DFT results

## Pb₂BiNbO₆ [Amm2], (010) in-plane biaxial strain of -3%
optB86b-vdW results
hole mass (harmonic mean over directions): 0.685 m_e

## Sr₂BiAsO₆ [I4/m], (001) in-plane biaxial strain of -3%
GGA-PBE results
remark: doubtful
hole mass (harmonic mean over directions): 1.317 m_e

## ScGa₄AlN₆ [P3m1]
GGA-PBE results
hole mass (harmonic mean over directions): 0.671 m_e

## BaAl₂HfO₆ [P4/mmm]
r²SCAN results
hole mass (harmonic mean over directions): 2.015 m_e